{"formula": "MoSSe", "sg": "P63mc", "case": "neutral S vacancy, 24-atom cell", "xc": "PBE+D3(BJ)", "mean outward shift of the defect site's first shell of neighbours [Å]": -0.028, "largest shift of a host atom [Å]": 0.036}
{"formula": "Ga3AlO6", "sg": "R3", "case": "neutral O vacancy (site 1 of 2), 40-atom cell", "xc": "GGA-PBEsol", "mean outward shift of the defect site's first shell of neighbours [Å]": -0.067, "largest shift of a host atom [Å]": 0.465}
{"formula": "ordered In0.4Ga0.2Al0.4P", "sg": "Cm", "case": "neutral antisite Al on the In sublattice, 30 atoms per supercell", "xc": "GGA-PBEsol", "mean outward shift of the defect site's first shell of neighbours [Å]": -0.135, "largest shift of a host atom [Å]": 0.150}
{"formula": "HfTiSi4", "sg": "Amm2", "case": "neutral Si-on-Ti antisite, 30-atom cell", "xc": "GGA-PBE", "mean outward shift of the defect site's first shell of neighbours [Å]": 0.001, "largest shift of a host atom [Å]": 0.079}
{"formula": "Al2Cd", "sg": "I4/mmm", "case": "neutral antisite Al on the Cd sublattice, 27 atoms per supercell", "xc": "GGA-PBE", "mean outward shift of the defect site's first shell of neighbours [Å]": -0.036, "largest shift of a host atom [Å]": 0.047}
{"formula": "ScAlO3", "sg": "R-3", "case": "neutral Al vacancy, 40-atom cell", "xc": "DFT-LDA", "mean outward shift of the defect site's first shell of neighbours [Å]": 0.218, "largest shift of a host atom [Å]": 0.266}
{"formula": "ordered Ta0.5Nb0.5C", "sg": "R-3m", "case": "neutral C vacancy defect (next to 6 Nb), 32 atoms per supercell", "xc": "GGA-PBE", "mean outward shift of the defect site's first shell of neighbours [Å]": 0.076, "largest shift of a host atom [Å]": 0.076}
{"formula": "α-Bi2SeO5", "case": "neutral O vacancy defect (site 5 of 6), 32 atoms per supercell", "xc": "r2SCAN+D3(BJ)", "mean outward shift of the defect site's first shell of neighbours [Å]": -0.190, "largest shift of a host atom [Å]": 0.314}
{"formula": "GaVC2", "sg": "R3m", "case": "neutral C vacancy (next to 1 Ga and 3 V), 28-atom cell", "xc": "GGA-PBE", "mean outward shift of the defect site's first shell of neighbours [Å]": 0.003, "largest shift of a host atom [Å]": 0.082}
{"formula": "HfTaCN", "sg": "R3m", "case": "neutral N vacancy defect, 28 atoms per supercell", "xc": "GGA-PBEsol", "mean outward shift of the defect site's first shell of neighbours [Å]": 0.043, "largest shift of a host atom [Å]": 0.053}
{"formula": "CsAlO2", "sg": "Fd-3m", "case": "neutral Al vacancy defect, 32 atoms per supercell", "xc": "GGA-PBE", "mean outward shift of the defect site's first shell of neighbours [Å]": 0.248, "largest shift of a host atom [Å]": 0.815}
{"formula": "In3P2As", "sg": "Imm2", "case": "neutral antisite As on the P sublattice, 30 atoms per supercell", "xc": "GGA-PBEsol", "mean outward shift of the defect site's first shell of neighbours [Å]": 0.063, "largest shift of a host atom [Å]": 0.067}